Calculated properties

crystal; space group; lab value; functional; net moment [μB/atom]
wurtzite ZnO; P63mc; "ZnO (P63mc): saturation moment per atom = 0.0045 μB (298 K, defect-induced, 480 nm sputtered oxygen-tuned film; thicker films diamagnetic, SQUID magnetometry)"; DFT (r2SCAN); 0.00
TiV5C4; C2/m; -; DFT (PBEsol); 0.00
Zn₂Ti₃O₈; P6₃mc; -; r²SCANh; 0.00
Sc₅In₂Pb₂; Cmce; -; DFT (r2SCAN); 0.00